Simulation summary

Zn(C2H5)(acac)/Cu(111), acac: acetylacetonate by rev-vdW-DF2 (remark: this method missed its lab check) -> chemisorption or physisorption energy (negative if bound) -1.19 eV, formation energy relative to Zn(s), CH4(g), H2O(g) and H2(g) 5.78 eV
Ir(MeCp)(chd) adsorbed on Ir(211), chd: 1,3-cyclohexadiene by r²SCAN+rVV10//rev-vdW-DF2 (remark: the same calculation in rev-vdW-DF2 missed its lab check; some starts fell apart, so it may be short-lived) -> chemisorption or physisorption energy (negative if bound) -5.58 eV, energy of formation from Ir(s), CH4(g) and H2(g) 9.61 eV
MoOI adsorbed on Mo(110) by RPBE//rev-vdW-DF2 (remark: the same calculation in rev-vdW-DF2 missed its lab check) -> chemisorption or physisorption energy (negative if bound) -4.91 eV, formation energy relative to Mo(s), HI(g), H2O(g) and H2(g) -2.21 eV
MoF6/β-Si3N4(0001) adsorption system with site densities of 6.0 per nm² for OH and 6.0 per nm² for NH, adsorbed as the whole molecule, 0.67 per square nanometre by ωB97M-V//r²SCAN+rVV10 (remark: not checked against measurements; the surface is metastable, as it has a lower form; a bond of the surface opens) -> E_slab+ads − E_slab − E_ads,free -0.62 eV